Calculated properties

At the r²SCAN+U level, Mg2ZnMnO4 (I-42m) (at 600 K) shows a lattice thermal conductivity of 16 W/(m K), an isotopically pure lattice thermal conductivity of 17 W/(m K), a lattice thermal conductivity in 100 nm grains of 11 W/(m K), a lattice thermal diffusivity of 5.2 mm²/s, an isochoric heat capacity of 3.16 MJ/(m³ K) and a heat capacity weighted anharmonic linewidth percent of frequency of 2.0.

According to r2SCAN, triclinic CaAuF5 (P-1, No. 2) has a static dielectric constant of 6.4.

According to r²SCAN+rVV10 and r²SCAN, tetragonal Al2BiSb (I-42d, No. 122) has an elastic constant (C11) of 78.4 GPa, an elastic constant (C12) of 38.6 GPa, an elastic constant (C13) of 38.7 GPa, an elastic constant (C33) of 78.4 GPa, an elastic constant (C44) of 37.5 GPa and an elastic constant (C66) of 37.4 GPa.

At the r2SCAN level, monoclinic Ba2CaB2S6 (C2/m, No. 12) (temperature: 300 K) shows a frequency below which heat is carried in 100 nm grains (50%) of 43 cm-1 and a frequency below which heat is carried in 100 nm grains (90%) of 178 cm-1.